Simulation summary

formula, case, theory, remark, C_Q(¹⁷O) [MHz], ηQ
a-InGaZnO4 at a low density of 4.75 g/cm³, "O atom (neighbours Ga at 1.88 Å (which has 4 O), Ga at 1.95 Å (4 O), Ga at 2.02 Å (4 O); 1.68 Å from the defect) at an O vacancy (charge +2; the missing O was bonded to 1 In and 2 Ga; nearest metals Ga at 1.9 Å, Ga at 2.0 Å, In at 2.4 Å, Ga at 3.3 Å and Ga at 3.5 Å)", LAK on r2SCAN geometries, such values missed their lab check; a learned potential made the glass, 5.49, 0.33